At the optPBE-vdW level, Na₂VS₂F in C2/m, no. 12 shows an electronic DOS in a window of about ±0.4 eV centered on the Fermi energy of 0.433 states/eV per atom and a largest atomic spin magnetic moment of 1.519 μB.
According to LDA (VWN), ZrNb3N4 in Pm-3m has an electronic DOS in a window of about ±0.2 eV centered on the Fermi energy of 0.483 states/eV per atom.
At the DFT (r2SCAN) level, Sr₄GaSi₃ in Pmm2, no. 25 (ε_[001] = -0.5%, uniaxial) shows a V/N of 28.5 A^3/atom.
According to DFT (PBEsol), TlAt (thallium astatide) in Fm3̄m, no. 225 has a bulk modulus of 18 GPa.
According to PET-OMat-S+D3(BJ) (machine-learned potential), In₄Ga₂Se₅S in P3m1, no. 156 (external pressure of 6 GPa) has a V/N of 23.7 A^3/atom.
According to PET-OMat-S (machine-learned potential), Pb₂HgS₂Te in I4̄m2, no. 119 has a ΔH_f of -0.22 eV atom⁻¹.
At the MACE-MPA-0+D3(BJ) (machine-learned potential) level, Hg₃Zn₃Se₄Te₂ in P3m1, no. 156 shows a V/N of 28.0 A^3/atom.
According to TPSS, beta-B2O3 in Cmc21 (remark: doubtful: it includes the strain energy of another functional's geometry) has an energy relative to the P3121 phase of 1.08 meV/atom.
At the hybrid DFT (HSE06) level, Al₈N₄AsP₃ in Cm, no. 8 shows a theoretical energy gap of 0.72 eV.
At the MEAM (force field) level, MnNi2 in P21/m shows a bulk modulus of 177 GPa.
According to MVS, ordered PbSe₀.₈Te₀.₂ in P3̄m1, no. 164 has an electron effective mass m* of 0.71 m₀.
According to BLYP, tetragonal TaRu (external pressure of 8 GPa) has an electronic DOS in a window of about ±0.2 eV centered on the Fermi energy of 1.070 states/eV per atom and an average band velocity magnitude at E_F of 4.744 10⁵ m/s.